Calculated properties

Within RPBE on r2SCAN+rVV10 geometries, one Mo atom on a free-standing GaS monolayer missing one S atom from its upper face (remark: not checked against measurements; a trap on the path costs more to leave; from below, a trap on the path costs more to leave; assumes that the spin changes freely) is found to have an Eb(top→bottom) through the sheet, referenced to the landing site of 1.94 eV and a penetration barrier from below, relative to the landing site of 0.50 eV.

Within r2SCAN+rVV10, the reaction OH(surface) + 1/2 Cl2(g) → Cl(surface) + 1/2 O2(g) + 1/2 H2(g) on hydroxylated anatase TiO2(001), with 4.7 terminal OH per nm², after replacing 4.7 OH per nm² by Cl (1.28 nm² cell) (remark: not checked against measurements) is found to have an average ΔE of reaction over the coverage range from zero to the present coverage of 1.52 eV.

Within r²SCAN, AlN (wurtzite), Sc content 25% of cation sites ((0001) film at -3% biaxial strain, one quasi-random Al36Sc12N48 cell, uniform polarization reversal through the layered hexagonal structure) (remark: the same calculation in r2SCAN+rVV10 missed its lab check; real films switch at far lower fields) is found to have a homogeneous-switching coercive field from the path's steepest slope, forward of 40.9 MV/cm and a theoretical intrinsic coercivity from the steepest slope of the polarization-reversal path, backward of 40.8 MV/cm.

a freestanding (011)-oriented Hf0.5Zr0.5O2 thin film 8 cation layers thick, cut from the ferroelectric orthorhombic Pca2_1 phase (polar axis c, Hf and Zr in alternate planes, with 1 × (F⁻ added on the positive face and O replaced by F on the negative face) per 37 Å² cell) was studied in r2SCAN+rVV10 (remark: not checked against measurements), where its mean bond length of F bound to 1 cation (at the polarization's positive face) equals 1.91 Å, its mean Bader charge of F bound to 1 cation (at the polarization's positive face) equals -0.69 e, its average bond length of 2-fold coordinated O at the positive polar surface equals 1.98 Å, its mean Bader partial charge on oxygen atoms bridging 2 cations at the face toward which the polarization points equals -1.25 e, its average bond length of 3-fold coordinated O at the positive polar surface equals 2.10 Å and its mean Bader partial charge on oxygen atoms bridging 3 cations at the face toward which the polarization points equals -1.29 e.

Within ωB97X-D3(BJ), gaseous Ir(iPr-amd)(CO)⁻ (doublet, anion of: carbonyl(N,N'-diisopropylacetamidinato)iridium) is found to have a zero-point energy EZP of 6.862 eV.

intermetallic La3HfBi5 [No. 193] (r2SCAN structure) was studied in r²SCAN (remark: without dispersion, so weakly bound layers or chains may lie too far apart), where its areal ballistic conductance for transport normal to the (0001) plane equals 0.266 ×10¹⁵ S/m², its areal ballistic conductance for transport normal to the (10-10) plane equals 0.103 ×10¹⁵ S/m², its areal ballistic conductance for transport normal to the (11-20) plane equals 0.105 ×10¹⁵ S/m² and its areal ballistic conductance for transport normal to the (10-11) plane equals 0.232 ×10¹⁵ S/m².

Within one-shot HSE06 on r2SCAN+rVV10 orbitals and geometries, a cubic HfO2 (111) slab model (space group P-43m, 5 cation layers, no substrate) (with 4 H2O taken up on each face per 44 Å² cell) (remark: not checked against measurements; the film left that phase as it relaxed, and what it became depends on the search) is found to have a slab energy in excess of the bulk crystal and free H2O at 0 K, divided by the total area of both surfaces of -0.447 J/m² and an energy with respect to the bulk monoclinic (P21/c) phase and isolated H2O at 0 K of 61.0 meV per cation.

A C-for-O substitution in cassiterite (SnO2) was studied in r2SCAN with HSE06 band edges (remark: an unsure finite-size correction; such peaks were too low in GaN), where its photoluminescence peak energy for radiative recombination of a conduction-band electron with the defect in charge state +6 equals 1.14 eV.

Ir dissolved interstitially in amorphous silicon nitride SiN:H with 20% H (charge 0, mean over cells) was studied in r2SCAN+rVV10 on r2SCAN geometries (remark: not checked against measurements; the glass is a bond-switching model; may be too low, as a lower state was found), where its migration barrier over 10 Å from the lowest-energy site equals 3.50 eV.

tantalum nitride (TaN) [No. 187] (WC-type structure, in uniaxial strain normal to (11-20), lateral lattice held) was studied in r²SCAN, where its normal stress σ along the in-plane [0001] direction at the highest point of the stress-strain curve (σ > 0 in tension) equals 14.0 GPa, its in-plane normal stress component orthogonal to [0001] at the stress maximum (positive if tensile) equals 28.5 GPa, its shortest interatomic distance d(Ta–N) at the highest stress for pairs that were neighbours before straining equals 2.18 Å and its largest separation of initially neighbouring tantalum and nitrogen atoms at the highest stress reached equals 2.53 Å.

Within RPBE on rescaled r2SCAN geometries, a freestanding 1.84 nm (010) film of nickel silicide (NiSi) [No. 62] (11 atomic layers, 300 K, current along [100]) (remark: not checked against measurements) is found to have a G_ball/W (ΔEF = -0.2 eV) of 12.6 G₀/nm, a G_ball/W (ΔEF = -0.1 eV) of 12.9 G₀/nm, a G_ball/W (ΔEF = +0.1 eV) of 14.2 G₀/nm and a G_ball/W (ΔEF = +0.2 eV) of 13.4 G₀/nm.

an H interstitial defect near the Al2O3–Al0.25Ga0.75N(0001) interface (5.0 Å into the Al0.25Ga0.75N from interface 2, the N face, (000-1), of Al0.25Ga0.75N against Al2O3, bonded to 1 Ga + 1 N at charge +1, bonded to 1 Al + 2 Ga at charge -1) was studied in HSE (remark: one site in one model; a metastable level; this method missed its lab check), where its (0/-1) charge transition level above the VBM of Al0.25Ga0.75N equals 2.05 eV, its distance below the Al0.25Ga0.75N CBM of the Fermi level at which charge states 0 and -1 have equal formation energy equals 1.66 eV, its E(0/-1) − EV, with EV of amorphous Al2O3 equals 3.10 eV and its CTL (0/-1) depth below the a-Al2O3 CBM equals 2.34 eV.